Calculated properties

We ran optB86b-vdW on ZnSnAsP (space group Cc) (remark: doubtful: it includes the strain energy of another functional's geometry) and found that its energy of mixing ΔE_mix (reference states: ZnSnAs2 and ZnSnP2, both in space group I-42d) is 2.566 meV atom⁻¹.